Simulation summary

According to DFT-LDA, In2GaS4 in P21/m (remark: doubtful: it includes the strain energy of another functional's geometry) has an energy of mixing from In3S4 and Ga3S4 in the R-3m structure of 14.71 meV/atom.